{"compound": "Ag at the Σ13 (431)[-111] symmetric tilt grain boundary in fcc Cu", "system": "1.02 solute atoms per nm²", "method": "DFT-PBEsol", "remark": "the same calculation in r2SCAN missed its lab check", "strongest-binding-site segregation energy, relative to the most stable site in bulk Cu (negative if bound) [eV]": -0.61}